DFT results

We ran RPBE on r2SCAN geometries on a Fe-on-Mo substitution (Fe<sub>Mo</sub>) in trimolybdenum silicide (Pm-3n) and found that its magnetic moment of Fe is 1.88 μB.

When interstitial Fe in Ta2AlC (P63/mmc) is calculated with DFT (r2SCAN), the magnetic moment of Fe is 1.93 μB, the relaxation volume is 9.1 Å³, the shortest Fe-Al distance is 2.24 Å and the shortest Fe-Ta distance is 2.60 Å.